First-principles data

triclinic B1 Ca8 O48 Ru8 Sr8 Y7 (space group P1), element: B by r2SCAN meta-GGA => mean screening shift of B 1s 2.28 eV